First-principles data

With rMS-RPBEl, we obtain for PdNi2 (space group P-3m1) (+1.5% biaxial strain in the (0001) plane) an average DOS within approximately ±0.2 eV of the Fermi level of 1.192 states/eV per atom, an average vF of 3.084 10⁵ m/s, a spin polarization near the Fermi level of -71.77 % and a maximum site-projected spin moment of 0.836 Bohr magnetons.

With HSE06, we obtain for FeNi₇B₄ (space group Cmm2, orthorhombic) (shear strain of +1.5% between the [001] and [010] directions) a magnetic moment of 0.4 μB per atom.

Calculations on Sn₃Zn₃SeTe₅ (space group P2/m, monoclinic) with PET-OMAD-S (machine-learned potential) yield a lowest ω_opt(Γ) (< 0 if imaginary) of -59.12 cm⁻¹.

With HSE06, we obtain for NaAgO₂ (space group Pmmm, orthorhombic) an electron effective mass of 0.59 m_0.